Q: What does DFT (LDA) give for monoclinic Rb2KSiS3Cl (space group #8)?
A: The volume is 27 Å³ per atom.

Task: estimate the r2SCAN+rVV10 result for monoclinic Au3Si3P5 (space group #8).
Answer: formation energy -0.1 eV per atom

Task: estimate the DFT-r2SCAN result for PdGaAl (space group F-43m).
Answer: formation energy -0.5 eV per atom

Task: estimate the r2SCAN+rVV10 result for tetragonal thallium tetrachloroaurate (space group #124) (remark: without LO-TO splitting).
Answer: highest zone-center phonon 341 cm⁻¹